Computed values

| Crystal | Symmetry | Case | Method | Remark | Result |
|---|---|---|---|---|---|
| LaIr₄In₆ (101) surface | I4̄2m, No. 121 | - | r²SCAN | - | surface energy γ 1.21 J/m² |
| Ba2Ru7O18 | P-1 | interstitial Ag | r²SCAN | - | binding energy of a single interstitial Ag atom -2.82 eV; relaxation volume of one Ag interstitial 20.0 Å3; ΔM_tot of the cell on adding one Ag atom 1 μB |
| Ag5Ga2 | C2/c | (201) surface | r²SCAN | on (201), O next to Ga, H to Ag and Ga | r2SCAN energy of H₂O fragments coadsorbed on neighboring sites 0.33 eV |
| Y₂CuSb₄ | C2/m, No. 12 | - | r2SCAN+rVV10 | - | magnetization M 0.00 μ_B/atom |
| Ge₂P₂Se₅ | P3̄m1, No. 164 | - | HSE06+D3 | - | magnetization M 0.00 μ_B/atom |
| LiSrYS₃ (100) surface | C2/m, No. 12 | - | r²SCAN | - | surface energy γ 0.52 J/m² |
| (H₃O)₂HfF₆ | P3̄m1, No. 164 | - | r2SCAN+rVV10 | - | E_f -2.25 eV per atom |
| α-Bi₂Mo₃O₁₂ | - | - | G0W0 from r2SCAN | - | calculated difference between the direct and fundamental G0W0 band gaps without excitonic effects 0.03 eV |
| Hg₂SiS₄ | I4̄, No. 82 | point defect P(S) | the study of a defect (r2SCAN+rVV10, against HSE06's band edges) | - | defect formation energy at mid-gap under the most favorable growth conditions 1.16 eV |
| CuCd₂GaS₄ | I4̄2m, No. 121 | - | r²SCAN | - | E_f -0.74 eV per atom |
| Cu2ZnGeTe2Se2 | C2 | - | r2SCAN+rVV10 | - | volumetric mass density 5.86 g/cm^3; ΔE vs. competing phases 37 meV/atom; cohesive energy 3.35 eV per atom |
| LiTmW₂O₈ | P2/c, No. 13 | NM calculation | r²SCAN | - | V/N 11.9 Å^3/atom |
| In₂₄As₇PO₅₆ | C2, No. 5 | - | r²SCAN | - | magnetization M 0.00 μ_B/atom |
| La₅Ni₂Al₃ | Cmcm, No. 63 | - | r²SCAN | - | E_f -0.42 eV per atom |
| Sc₆SeS₅ (101̄) surface | C2/m, No. 12 | - | r²SCAN | - | surface energy γ 0.61 J/m² |
| ordered ZnTe₀.₇₅Se₀.₂₅ | Pmm2, No. 25 | - | HSE06+D3 | - | calculated minimum direct band gap 2.11 eV; calculated energy gap including spin-orbit interaction 1.87 eV; volumetric mass density 5.75 g/cm^3; ΔE vs. competing phases 14 meV/atom |
| CdSbO3 | R3 | - | r²SCAN | - | r2SCAN electronic dielectric constant 5.33 |
| NaCu₂S₂ (0001) surface | P3̄m1, No. 164 | slab: large | RPBE | - | ΔE_Cl (RPBE) 0.85 eV |
| W2Mo3Si3 | Ibam | (110) surface | r²SCAN | - | surface energy γ 2.43 J/m² |
| Nb6RuPd | Pm-3 | (211) surface | r²SCAN | - | surface energy γ 2.59 J/m² |
| Ag₃Sn₂ | Pnma, No. 62 | - | r2SCAN+rVV10 | - | E_f 0.07 eV per atom |
| Ga2GeSe | I-42d | - | HSE06 | - | calculated energy band gap 1.27 eV |
| La₇YNb₂₄O₇₂ | P1, No. 1 | - | r²SCAN | - | volumetric mass density 5.08 g/cm^3; ΔE vs. competing phases 27 meV/atom; cohesive energy 6.87 eV per atom |
| ScPd₃Au₂ (131) surface | Cmmm, No. 65 | - | r²SCAN | - | surface energy γ 1.34 J/m² |